[r2SCAN+rVV10] (H3O)(HF)F (No. 14): number of 2p electrons per oxygen atom in filled states = 4.9, occupied O 2p band center relative to the valence band maximum = -3.68 eV, number of 1s electrons per hydrogen atom in filled states = 0.3, occupied H 1s band center relative to the valence band maximum = -5.95 eV, number of 2p electrons per fluorine atom in filled states = 5.6, occupied F 2p band center relative to the valence band maximum = -1.28 eV